Simulation summary

At the RPBE//rev-vdW-DF2 level, the reaction Mo(NH)Cl4* → Mo(HCl)NCl3* on Mo/N-terminated β-Mo2N(001) (remark: no saddle was found on the path; the top lies below the separated reactants or products) shows an energy of the proposed path's top above the adsorbed reactant of 1.13 eV.

According to rev-vdW-DF2, the reaction AlH2Cl* → AlH2* + Cl* on Mo(110) (remark: this method missed its lab check; no saddle, as the path falls straight to the products; the top lies below the separated reactants or products) has an energy of the proposed path's top above the adsorbed reactant of -0.01 eV and an energy of the proposed path's top relative to the gas-phase reactant of -3.10 eV.

According to r2SCAN+rVV10//rev-vdW-DF2, RuO(CH2CHCHCH2)* dissociation into RuO* and CH2CHCHCH2* on Ru(10-15) (remark: the same calculation in rev-vdW-DF2 missed its lab check; a bond is so stretched that an adsorbate may be little more than its pieces; the path may not begin at the reactant's pose; no saddle, as the path falls straight to the products) has an energy of the proposed path's top above the adsorbed reactant of 0.25 eV.

According to RPBE//rev-vdW-DF2, the elementary reaction Co(CH3N(CH3)CH2CHN(CH3)CH3)Cl2* → CoCl2* + CH3N(CH3)CH2CHN(CH3)CH3* on the Si termination of CoSi2(111) (remark: a bond is so stretched that an adsorbate may be little more than its pieces; the barrier may be far too high, as the path may not begin at the reactant's lowest pose; no saddle was found on the path) has an energy of the proposed path's top above the adsorbed reactant of 0.48 eV.

At the optB88-vdW//rev-vdW-DF2 level, dissociation of adsorbed HCO into CH* and O* on Si-terminated C54 TiSi2(111) (remark: the same calculation in rev-vdW-DF2 missed its lab check; the surface itself rearranges; no saddle, as the path falls straight to the products) shows an energy of the proposed path's top above the adsorbed reactant of 0.44 eV.

According to r2SCAN+rVV10//rev-vdW-DF2, the reaction Ru(CH3NC(CH3)NCH2)(Me-amd)* → Ru(Me-amd)* + CH3NC(CH3)NCH2* on Ru/Si-terminated CsCl-type RuSi(110) (Me-amd: N,N'-dimethylacetamidinate) (remark: the same calculation in rev-vdW-DF2 missed its lab check; no saddle, and the path may rise further) has an energy of the proposed path's top above the adsorbed reactant of 1.03 eV.

At the rev-vdW-DF2 level, *SiF2 → *SiF + *F on the Ni/Si-terminated NiSi(111) facet (remark: this method missed its lab check; the surface itself rearranges; no saddle, as the path falls straight to the products) shows an energy of the proposed path's top above the adsorbed reactant of 0.39 eV and an energy of the proposed path's top relative to the gas-phase reactant of -1.71 eV.

At the r2SCAN+rVV10//rev-vdW-DF2 level, the reaction SiFI2* → SiFI* + I* on Si-terminated MnP-type RhSi(011) (axes b < a < c) (remark: the same calculation in rev-vdW-DF2 missed its lab check; no saddle was found on the path) shows an energy of the proposed path's top above the adsorbed reactant of 0.00 eV.

At the RPBE//rev-vdW-DF2 level, the reaction WOI2* → WOI* + I* on Si-terminated tetragonal WSi2(112) (remark: the surface itself rearranges; no saddle, as the path falls straight to the products; the top lies below the separated reactants or products) shows an energy of the proposed path's top above the adsorbed reactant of -0.32 eV.

At the RPBE//rev-vdW-DF2 level, the bond scission of adsorbed PH2 that gives PH* and H* on rhodium (211) (remark: no saddle, as the path falls straight to the products) shows an energy of the proposed path's top above the adsorbed reactant of 0.40 eV.

At the optB88-vdW//rev-vdW-DF2 level, the reaction Pt(CH3)3* → Pt(CH3)2* + CH3* on Si-terminated PtSi(011) (axes b < a < c) (remark: the same calculation in rev-vdW-DF2 missed its lab check; no saddle was found on the path) shows an energy of the proposed path's top above the adsorbed reactant of 0.00 eV.

According to optB88-vdW//rev-vdW-DF2, the Ir(211)-mediated conversion of Ir(cyclo[C(CHCH3)CHCHCHCH])(1,3-CHD)* to Ir(1,3-CHD)* and cyclo[C(CHCH3)CHCHCHCH]* (chd: 1,3-cyclohexadiene) (remark: the same calculation in rev-vdW-DF2 missed its lab check; an earlier saddle may be higher; no saddle, and the path may rise further) has an energy of the proposed path's top above the adsorbed reactant of 0.30 eV.

According to r2SCAN+rVV10//rev-vdW-DF2, Al(CH3CH(CH2)CH3)2I* → Al(CH3CH(CH2)CH3)I* + CH3CH(CH2)CH3* on the Al-terminated Al3Ti(110) surface (remark: the same calculation in rev-vdW-DF2 missed its lab check; no saddle, as the path falls straight to the products; the top lies below the separated reactants or products) has an energy of the proposed path's top above the adsorbed reactant of -0.05 eV and an energy of the proposed path's top relative to the gas-phase reactant of -1.63 eV.

According to rev-vdW-DF2, *CH3N(C)CH2CH2N(CH)CH3 → *CH3N(C)CH2CH2N(C)CH3 + *H on the Al/Co-terminated CoAl(110) facet (remark: this method missed its lab check; no saddle was found on the path) has an energy of the proposed path's top above the adsorbed reactant of 0.01 eV.

According to rev-vdW-DF2, *SiH3Cl → *SiH3 + *Cl on the Si/Ti-terminated Ti5Si3(0001) facet (remark: this method missed its lab check; the program warned about an electronic state; an earlier saddle may be higher; it probably has a faster way to split; no saddle, and the path may rise further) has an energy of the proposed path's top above the adsorbed reactant of 0.03 eV and an energy of the proposed path's top relative to the gas-phase reactant of -2.62 eV.

According to RPBE//rev-vdW-DF2, Zn(C2H5)F* dissociation into ZnF* and C2H5* on W(110) (remark: an adsorbate has partly split; no saddle, as the path falls straight to the products; further bonds break past the saddle) has an energy of the proposed path's top above the adsorbed reactant of 0.53 eV.